At the r2SCAN+rVV10 level, a surface Ir atom (bonded to 9 Ir, and to C of the adsorbate; 0.1 Å above the adsorbate-free surface's top heavy atom) beside the adsorbed product of the step RuCp2 → Ru(C5H5)* + C5H5* on uncovered (111) face of iridium (coverage = 0.98/nm2) (remark: the product may have lower forms) shows a shortest Ir–Ir bond length of 2.68 Å, a largest bond length d(Ir–Ir) of 2.77 Å and a substrate–adsorbate bond distance d(Ir–C) of 2.11 Å.